Computed values

According to r²SCAN with semicore states, a Zn atom (bonded to 4 O at 1.94 to 1.99 Å) in amorphous InGaZnO4 (defect-free, quenched sample 6) (remark: such values missed their lab check; a learned potential made the glass) has a ⁶⁷Zn quadrupolar coupling constant C_Q of -14.4 MHz.
At the HSE06 on r²SCAN geometries level, a Zn atom (bonded to 4 O at 1.92 to 2.07 Å) in amorphous In-Zn-O with In:Zn = 1:5 (sample 2, generated by quenching, no defect introduced) (remark: such values missed their lab check; a learned potential made the glass) shows a ⁶⁷Zn quadrupolar coupling constant C_Q of 30.2 MHz.
According to DFT (r2SCAN), a Zn atom (bonded to 4 O; 3.18 Å from the defect) at interstitial H (charge -1; as a hydroxyl; nearest metals Zn at 2.5 Å, In at 2.6 Å, Zn at 2.6 Å, Zn at 2.9 Å and Zn at 3.0 Å) in amorphous multicomponent oxide with In, Ga and Zn cations in a mole ratio of 1:1:2 (remark: such values missed their lab check; a learned potential made the glass; it may ionize in a larger cell; metals trap two of the electrons, and in HSE06 such forms are almost never as stable as charge +1; includes a lasting rearrangement of the glass; the sign means little, as η is near 1) has a ⁶⁷Zn quadrupolar coupling constant C_Q of -15.8 MHz and an EFG asymmetry parameter η of 0.98.
According to DFT (r2SCAN), a Zn atom (bonded to 5 O; to 6 O without the defect; 2.62 Å from the defect) at an O vacancy (charge 0; the missing O was bonded to 1 In, 1 Ga and 2 Zn; nearest metals Ga at 1.7 Å, In at 1.9 Å, Zn at 2.0 Å, Zn at 2.6 Å and Ga at 2.8 Å) in amorphous multicomponent oxide with In, Ga and Zn cations in a mole ratio of 2:1:3 (remark: such values missed their lab check; a learned potential made the glass; it may ionize in a larger cell) has a ⁶⁷Zn quadrupolar coupling constant C_Q of 20.4 MHz and an EFG asymmetry parameter η of 0.12.
At the DFT (r2SCAN) level, a Zn atom (bonded to 5 O at 1.93 to 2.32 Å) in amorphous multicomponent oxide with In, Ga and Zn cations in a mole ratio of 3:1:2 (sample 7, generated by quenching, no defect introduced) (remark: such values missed their lab check; a learned potential made the glass) shows a ⁶⁷Zn quadrupolar coupling constant C_Q of 21.1 MHz and an EFG asymmetry parameter η of 0.47.
At the LAK on r²SCAN geometries level, a Zn atom (bonded to 4 O; 2.32 Å from the defect) at interstitial H (charge +1; as a hydroxyl; nearest metals Zn at 2.3 Å, In at 2.5 Å, Zn at 2.6 Å, In at 2.6 Å and In at 2.8 Å) in amorphous multicomponent oxide with In, Ga and Zn cations in a mole ratio of 2:2:1 (remark: such values missed their lab check; a learned potential made the glass) shows a ⁶⁷Zn quadrupolar coupling constant C_Q of 17.0 MHz.
According to HSE06 on r²SCAN geometries, a Zn atom (bonded to 4 O; 3.33 Å from the defect) at interstitial H (charge +1; as a hydroxyl; nearest metals Ga at 2.5 Å, Zn at 2.5 Å, Zn at 2.5 Å, Zn at 2.6 Å and Zn at 2.9 Å) in amorphous multicomponent oxide with In, Ga and Zn cations in a mole ratio of 1:1:4 (remark: such values missed their lab check; a learned potential made the glass) has a ⁶⁷Zn quadrupolar coupling constant C_Q of 31.4 MHz.
At the LAK on r²SCAN geometries level, a Zn atom (bonded to 4 O; 3.57 Å from the defect) at interstitial H (charge -1; as H on metal; nearest metals Zn at 1.7 Å, Zn at 2.0 Å, Zn at 2.2 Å, Zn at 3.0 Å and Ga at 3.2 Å) in amorphous Ga-Zn-O with Ga:Zn = 1:5 (remark: such values missed their lab check; a learned potential made the glass; usually not the lowest form at this charge; the sign means little, as η is near 1) shows a ⁶⁷Zn quadrupolar coupling constant C_Q of -13.7 MHz.